compound; space group; case; theory; remark; result
HfF₄ in the amorphous phase; -; reaction Hf(NMe2)2* + F* + Ga(NMe2)3(g) → Hf(NMe2)3* + GaF(NMe2)2(g) at a top Hf atom (originally bonded to 6 F), simulation cell with a 1.39 nm² cross-section parallel to the surface; ωB97M-V//r2SCAN+rVV10; "not checked against measurements; a state may be metastable; one site of one small amorphous model"; reaction energy ΔE for taking up the ligand 0.35 eV
cristobalite-like GeSe₂; I-42d, #122; tin atom occupying a selenium lattice site (Sn_Se); r2SCAN+rVV10 with HSE06 band edges; such peaks were too low in GaN; emission maximum assuming radiative hole capture by a center of charge -2 1.30 eV
hexagonal La2O3; P-3m1; C on O's site, charge 0, spin 1, on the O site with 6 La at a mean 2.73 Å, about C2h symmetry; r2SCAN on HSE06 geometries; "such values missed their lab check; not corrected for spin contamination; values under 150 MHz may be the supercell's"; "spin-spin contribution to the zero-field splitting D 19088 MHz; magnitude of the spin-spin contribution to the fine-structure parameter E 63 MHz"
ZrSe₂(1L)/In₂S₃(1L) stack (polar In₂S₃, α-In₂Se₃ prototype); -; (1×1)/(1×1) heterostructure, polar layer lattice-matched by strain and polarized away from the ZrSe₂ on its six-coordinate side; r2SCAN+rVV10; not checked against measurements; electric potential of the vacuum above relative to the vacuum below -1.611 V
O-site C with added F close to the a-SiO₂/a-InGaZnO₄ interface; -; 5.4 Å into the a-InGaZnO₄ from interface 1; HSE06; "one site in one model; includes a wider rearrangement of the stack; an unsure charge correction; its depth differs with its charge; not checked against measurements"; "F binding energy at fixed charge state q = +4 (free-atom reference, positive = bound) 2.93 eV; detachment energy of fluorine as a free atom when the Fermi level lies at the conduction band edge of amorphous InGaZnO₄ 5.29 eV"
α-cristobalite SiO₂(101) with a single-silanol density of 4.9 nm⁻²; -; band of the Si-O stretch of OH bonded to Hf and Si (one mode per cell) at the reacting site before the step O-HfCl3* + O → O-HfOCl2* + Cl (earlier: HfCl4 binds at O-H and loses Cl as HCl), cell covering 1.6 square nanometres; r2SCAN+rVV10; -; "average bond length for the stretching mode 1.675 Å; Cartesian spring constant between the bonded atoms along the internuclear axis 18.7 eV/Å²"
tetragonal Al₂Cu; I4/mcm, #140; vacancy-mediated migration of rhenium, substitutional on the Al site, paired with V_Al; optB86b-vdW on r2SCAN geometries; not checked against measurements; impurity–vacancy binding energy (positive if attractive) 0.18 eV
amorphous indium-gallium oxide (1:5 In:Ga); -; O atom (bonded to 1 In and 2 Ga at 1.84 to 2.25 Å), pristine, quenched model 5; r²SCAN; "such values missed their lab check; a learned potential made the glass"; "¹⁷O C_Q 5.72 MHz; asymmetry parameter of the nuclear quadrupole interaction 0.52"
the reaction AlH3(N(CH3)3)* → AlH3* + N(CH3)3* on Ir(111) precovered with 2.5 Me-amd per nm²; -; 1.61 nm² cell, Me-amd: N,N'-dimethylacetamidinate; harmonic transition-state theory on optB88-vdW//rev-vdW-DF2; "the same calculation in rev-vdW-DF2 missed its lab check on clean surfaces' barriers; the barrier may be too high, as the path starts above the reactants' lowest state; may be too fast, as any rise to the separated fragments isn't counted"; log10 of the reactive sticking probability at 300 °C, assuming no blocking by the layer 0.0
amorphous HfO₂ with 6.7 OH/nm²; -; "band of the Hf-O stretch of OH bonded to Hf (mixed with the bend of OH bonded to Hf; 2 modes per cell) at the reacting site before the step O-H* + HfCl4 → O-HfCl3* + HCl, cell covering 1.2 square nanometres"; rev-vdW-DF2; one small patch, and a learned potential made the glass; average bond length for the stretching mode 2.023 Å
dimerized Ge(100) slab (2×1 reconstruction, one terminal H per dimer atom); -; "band of the N-C stretch of CH3 bonded to N (mixed with the C-C stretch of CH3 bonded to C; rock of CH3 bonded to C; one mode per cell) at the reacting site after the step Ge-H* + Hf(NEtMe)4 → Ge-NEtMe* + HfH(NEtMe)3, cell covering 1.3 square nanometres"; PBEsol; "not checked against measurements; the product may have lower forms; rough, from few k-points"; per-cell infrared absorption intensity summed over x and y in the surface plane 75 km/mol
N₂O* dissociation to NO* and N* on the PhEt-covered Mo(110) surface (1.7 PhEt/nm²); -; 1.75 nm² cell, PhEt: ethylbenzene; rev-vdW-DF2; "this method missed its lab check on clean surfaces' barriers; it may split as it lands; the search may have missed a lower arrangement of the layer"; transition-state energy relative to the adsorbed reactant 0.51 eV
bare (110) surface of In₀.₅Ga₀.₅As; -; etch step NF3(g) → F (on 1 In) + NF2 (on 1 As) (NF3 breaking its N-F bond), computational cell spanning 1.46 nm² in the surface plane; r2SCAN+rVV10; "the alloy is an ordered stand-in; charges from the smooth valence density"; "partial charge (Bader) on the reacting indium at the transition state 0.85 e; partial charge (Bader) on the reacting nitrogen at the transition state 0.83 e; partial charge (Bader) on the reacting fluorine at the transition state -0.43 e"
HfZrO4; Pc; La on Zr's site next to Ta on Hf's site, polar orthorhombic phase, Hf and Zr in alternate (001) planes, charge +1, spin 1/2, about C1 symmetry, nucleus: Ta with 7 O at 1.93 to 2.24 Å, part of the defect, 5.12 Å from the atom with the most spin; HSE06; "transition-metal guests' couplings missed their lab check; a lower, rearranged state exists; the PAW potential made test molecules' isotropic parts too large; the isotropic part lacks core polarization; in a test radical the isotropic part was over 25% off the all-electron value"; "tantalum-181 hyperfine A-tensor principal value closest to zero -0.75 MHz; intermediate-magnitude principal value of the ¹⁸¹Ta hyperfine coupling tensor -1.09 MHz; principal ¹⁸¹Ta hyperfine coupling constant (largest in magnitude) -1.16 MHz"
bare, unpassivated (-111) surface of the monoclinic polymorph of ZrO₂; -; "C atom (bonded to H, 2 C and Mg; one of 3 alike) of intact adsorbed MgCp2, adsorbed at a surface density of 0.75 × 10¹⁴ per cm²"; r2SCAN+rVV10; partly dissociated, with a bond stretched by over 18%; "r(C-H) 1.08 Å; min. C-C bond distance 1.40 Å; longest C–C bond length 1.43 Å; r(C-Mg) 2.35 Å; Δz above the uppermost heavy atom of the adsorbate-free surface 2.4 Å"
otherwise hydrogen-terminated Si(110) surface; -; band of the bend of SiH bonded to three Si (2 modes per cell) at the reacting site after the step Ge2H6(g) → Ge2H5* + H* (at two bonded surface atoms (bare Si and bare Si)), cell covering 1.3 square nanometres; rev-vdW-DF2; the product may have lower forms; intensity-weighted mean harmonic frequency 612 cm^-1
gas-phase dissociative electron attachment e⁻ + CrO2(OEt)2 → CrO2(OEt) + OEt⁻; -; -; ωB97M-V//ωB97X-D3(BJ); "not checked against measurements; the double hybrid and the other functionals disagree"; thermodynamic threshold (T = 0 K) 1.21 eV
hexagonal TiB₂; P6/mmm, #191; vacancy-mediated migration of lanthanum, substitutional on the Ti site, paired with V_Ti; RPBE on r2SCAN geometries; "not checked against measurements; may not be converged with the cell's size"; impurity–vacancy binding energy (positive if attractive) 0.31 eV
amorphous indium-gallium oxide (2:1 In:Ga); -; "O atom (bonded to 3 In; 3.99 Å from the defect) at an O vacancy holding two H (charge +2; as one H on metal and a hydroxyl; the missing O was bonded to 1 In and 2 Ga; nearest metals Ga at 2.0 Å, Ga at 2.1 Å, In at 2.4 Å, In at 3.0 Å and Ga at 3.7 Å)"; r²SCAN; "such values missed their lab check; a learned potential made the glass"; "¹⁷O C_Q 4.34 MHz; asymmetry parameter of the nuclear quadrupole interaction 0.35"
amorphous indium-zinc oxide (1:5 In:Zn); -; "Zn atom (neighbours O at 1.87 and 1.98 Å; H at 1.75 Å; nearest metal Zn at 2.47 Å; 1.65 Å from the defect) at an O vacancy holding one H (charge 0; as H on metal; the missing O was bonded to 1 In and 3 Zn; nearest metals Zn at 1.7 Å, Zn at 2.0 Å, Zn at 2.2 Å, In at 2.7 Å and Zn at 3.2 Å)"; LAK on r2SCAN geometries; a learned potential made the glass; "s contribution to the local spin moment in the PAW sphere 0.030 electrons; p component of the local spin magnetization in the PAW sphere 0.060 electrons; d spin density integrated over the atom's PAW sphere 0.015 electrons"
amorphous multicomponent oxide with In, Ga and Zn cations in a mole ratio of 1:3:6; -; O atom (bonded to 2 Ga and 1 Zn at 1.86 to 1.96 Å), pristine, quenched model 8; HSE06 on r2SCAN geometries; "such values missed their lab check; a learned potential made the glass"; ¹⁷O C_Q 5.48 MHz
α-PdCl₂, (110) surface; -; reaction PdH2* → Pd vacancy + PdH2(g) at a top Pd atom (originally bonded to 4 Cl), simulation cell with a 1.55 nm² cross-section parallel to the surface; RPBE//r2SCAN+rVV10; "not checked against measurements; a state may be metastable"; energy required for desorption of the etch product 1.98 eV
the aqueous cleavage of the Ge-Si bond of Ge(OH)3-SiH3 (a cluster model of SiGe) by F⁻ with NH4⁺; -; 3 further explicit waters, etchant at 1 mol/L, its parts already together, associative path; PBE0-D3(BJ)/SMD//B3LYP-D4; "this method missed its lab check; the change with temperature is unreliable; ωB97M-V's barriers for Ge and SiGe are far above those from measured etch rates"; log10 of the Eyring rate constant per bond (s⁻¹) at 80 °C and 1 M preassociated etchant -10.3
orthorhombic Hf0.5Zr0.5O2(100) on amorphous SiO2; -; "O atom (bonded to 2 Hf at 2.06 to 2.36 Å and 2 Zr at 2.14 to 2.28 Å; 2.4 Å from the defect's centre; 5.4 Å into the orthorhombic Hf0.5Zr0.5O2 from the interface) at an O vacancy (charge +1; spin moment 1 μB; 4.5 Å into the orthorhombic Hf0.5Zr0.5O2 from the interface) in a stack"; PBEsol ΔSCF on HSE06 geometries; "atoms' shifts narrowly missed their lab check; one small model of the interface; the alloy is an ordered stand-in"; "O 1s initial-state shift referenced to the same atom without the defect 0.32 eV; O 1s ΔBE, final-state part (with defect minus without, same atom) -0.11 eV"
bare InP(110) surface; -; "band of the symmetric Hf-Cl stretch of Cl bonded to Hf and In (mixed with the Hf-P stretch of P bonded to Hf and three In; one mode per cell) at the reacting site after the step HfCl4 → HfCl3* + Cl*, cell covering 1.5 square nanometres"; rev-vdW-DF2; "not checked against measurements; the product may have lower forms"; I_IR per cell (E ⊥ surface) 7.7 km/mol
a free-standing (10-10) film of 6 cation layers cut from wurtzite (P63mc) AlN; -; 3×2 cell, bare, doped with 1 Ga for Al per 92 Å² cell, dopants in the second cation layer; r2SCAN+rVV10; "not checked against measurements; the k-mesh can miss a band edge"; "IE (dopant-side face) 5.84 eV; ionization energy at the surface far from the dopants 5.84 eV; χ (dopant-side surface) 2.65 eV; electron affinity E_ea of the film face away from the dopants 2.65 eV; calculated band-gap energy (counting any surface states) 3.19 eV"
splitting of Al(CH₃)* into Al* and CH₃* on the Al-terminated (10-11) facet of Ni₂Al₃; -; -; rev-vdW-DF2; the barrier may be too low, as DFT didn't follow the whole path; "d_TS(Al-C), breaking bond 2.46 Å; ν‡ (magnitude of the imaginary frequency, fixed slab) 33 cm^-1; net adsorbate charge at the transition state from Bader analysis -0.61 e; ZPVE correction to the forward barrier height -0.04 eV"
zinc-blende GaAs; F-43m, #216; complex formed by a tellurium atom occupying an arsenic lattice site and an arsenic vacancy defect (Te_As–v_As), N↑ − N↓ equivalent to 1 μB at q = +1 and 0 μB at q = 0; r²SCAN; "one charge is never the lowest (negative U); from an extrapolated curve; such values missed their lab check"; Franck–Condon shift d_FC in charge state +1, from the geometry of charge state 0 0.37 eV
6-atom Ni cluster on bare CoSi₂(111), ending in a Si-Co-Si trilayer; -; most stable structure located, not reacted with the substrate; r2SCAN+rVV10; "this method missed its lab check; a larger cell may hold a lower, longer shape; rests on an intact structure that is metastable against reacting with the surface; the flat form isn't level"; "cluster binding energy per atom vs. separated adatoms on the surface (positive = bound) -0.74 eV; energy to remove one atom from the cluster as an isolated adatom -0.55 eV; E_f/atom, referenced to the bulk metal -0.16 eV; per-atom atomization energy of the supported cluster, to free atoms and the bare surface 5.01 eV; E_frag (4 + 2 atoms, fragments adsorbed) -0.77 eV; E_frag (3 + 3 atoms, fragments adsorbed) -0.86 eV"
(110) surface of aluminum, initially bare, with 4.4 bromine atoms added per square nanometer; -; recoil ejection of AlBr from the surface, kick along the outward normal to the group AlBr as a whole with ligands that it shared with its neighbours, which has 7 Al-Al and 1 Br-Al bonds to the surface and whose Al lies 2.40 Å below the highest atom, 0.90 nm² cell at 0 K; r²SCAN; this method missed its lab check on differences between elements' cohesive energies; unrelaxed removal energy of neutral AlBr (all atoms fixed) 2.65 eV
β-Ga₂O₃; -; complex formed by an indium atom occupying a gallium lattice site and a gallium vacancy defect (In_Ga–v_Ga), charge -1, spin 1, on the Ga site with 4 O at a mean 1.84 Å and the Ga site with 6 O at a mean 2.00 Å, about Cs symmetry, nucleus: Ga with 6 O at 1.97 to 2.00 Å, part of the defect, 3.78 Å from the atom with the most spin; HSE06; the isotropic part lacks core polarization; "gallium-69 hyperfine parameter along the principal axis of weakest coupling -1.01 MHz; gallium-69 hyperfine parameter along the principal axis of second-strongest coupling -2.10 MHz; largest-magnitude principal value of the ⁶⁹Ga hyperfine tensor -2.15 MHz"
amorphous Ga-Zn oxide (Ga:Zn = 5:1); -; "Ga atom (bonded to 4 O; 2.55 Å from the defect) at an O vacancy holding one H (charge +1; as H on metal; the missing O was bonded to 3 Ga; nearest metals Ga at 1.7 Å, Ga at 2.7 Å, Ga at 2.8 Å, Ga at 3.1 Å and Ga at 3.4 Å)"; HSE06 on r2SCAN geometries; "such values missed their lab check; a learned potential made the glass; the sign means little, as η is near 1"; ⁷¹Ga quadrupole coupling constant (C_Q) -20.7 MHz